Calculated properties

With r2SCANh, we obtain for Ga3ZnAsTe4 in #1 a calculated band gap of 1.59 eV.
With LDA, we obtain for monoclinic TaBiBa2O6 (remark: doubtful: it includes the strain energy of another functional's geometry) an energy of formation of -2.86 eV per atom.